Compound  Symmetry  System  Functional  Remark  net spin moment [μ_B/atom]
MnFePtCo intermetallic  Imm2  -3.6% uniaxial strain parallel to [100]  HSE06  doubtful: it relaxed to a cell whose proportions differ from the given one's by over 8%  0.00